DFT results

| Crystal | Space group | System | measured | Theory | Result |
|---|---|---|---|---|---|
| Li2CoH7 | Imm2, orthorhombic | - | - | r2SCAN | ρ 1.90 g cm⁻³; E_hull (compound itself excluded from the hull) -15 meV/atom; cohesive energy 2.63 eV atom⁻¹ |
| TiPO3F3 | P-1, triclinic | without spin polarization | - | r2SCAN+rVV10 | ρ 2.88 g cm⁻³; cohesive energy 5.52 eV atom⁻¹ |
| Co2P | Fm-3m, cubic | - | Co2P (Pnma): density = 7.55 g/cm³ (theoretical density) | r2SCAN | ρ 7.43 g cm⁻³; cohesive energy 4.73 eV atom⁻¹; density of states at the Fermi energy 0.445 per eV per atom |
| KBa2Ag6 | P6/mmm, hexagonal | - | - | r2SCAN | ρ 6.00 g cm⁻³; E_hull (compound itself excluded from the hull) 42 meV/atom; cohesive energy 2.62 eV atom⁻¹; density of states at the Fermi energy 0.26 per eV per atom |
| B33 TiNi | Cmcm | - | TiNi (β, Pm-3m): density = 6.5 g/cm³ | r2SCAN | ρ 6.54 g cm⁻³; E_hull (compound itself excluded from the hull) -34 meV/atom; cohesive energy 5.07 eV atom⁻¹; density of states at the Fermi energy 0.38 per eV per atom |
| LiRhB | Fddd, orthorhombic | - | - | r2SCAN | ρ 5.61 g cm⁻³; cohesive energy 4.84 eV atom⁻¹; density of states at the Fermi energy 0.08 per eV per atom |
| Sc2Pt2Al | C2/m, monoclinic | - | - | r2SCAN | ρ 9.27 g cm⁻³; E_hull (compound itself excluded from the hull) 95 meV/atom; cohesive energy 5.77 eV atom⁻¹; density of states at the Fermi energy 0.71 per eV per atom |
| AgRuF8 | P4/nmm, tetragonal | - | - | PBE | ρ 2.72 g cm⁻³; E_hull (compound itself excluded from the hull) 10 meV/atom; cohesive energy 3.32 eV atom⁻¹; density of states at the Fermi energy 1.11 per eV per atom |